Simulation summary

DFT-r2SCAN gives InMgF6 (No. 225) a fluorine site moment of 0.16 Bohr magnetons.
DFT-r2SCAN gives EuSbO2Cl (No. 63) a europium site moment of 6.76 Bohr magnetons.
r2SCAN+rVV10 gives RuHgTlCl6 (No. 5) a ruthenium site moment of 0.71 Bohr magnetons.
DFT-r2SCAN gives AcMnPtO6 (P312) a manganese site moment of 2.40 Bohr magnetons, a platinum site moment of -0.26 Bohr magnetons and an oxygen site moment of -0.06 Bohr magnetons.